At the r2SCAN level, Fe(OH)2F (space group P1) shows a current spin polarization along the optimal direction of 0.0 %, a max. AM spin splitting of 0.00 eV, an avg. altermagnetic splitting ΔE_avg of 0.000 eV and an E(lowest non-altermagnetic order) − E(lowest altermagnetic order) of 0.0 meV per magnetic atom.
At the r2SCAN+U level, Suzuki-type VLi6Cl8 shows a current spin polarization along the optimal direction of 0.0 %, a max. AM spin splitting of 0.00 eV and an avg. altermagnetic splitting ΔE_avg of 0.000 eV.
At the r2SCAN+U level, FeMnNaF7 (space group Imma, orthorhombic) shows a current spin polarization along the optimal direction of 0.0 %, a max. AM spin splitting of 0.00 eV, an avg. altermagnetic splitting ΔE_avg of 0.000 eV and an E(lowest non-altermagnetic order) − E(lowest altermagnetic order) of -3.3 meV per magnetic atom.
At the r2SCAN level, wurtz-stannite FeCu2SiS4 shows a current spin polarization along the optimal direction of 0.0 %, a max. AM spin splitting of 0.00 eV, an avg. altermagnetic splitting ΔE_avg of 0.000 eV and an E(lowest non-altermagnetic order) − E(lowest altermagnetic order) of -6.9 meV per magnetic atom.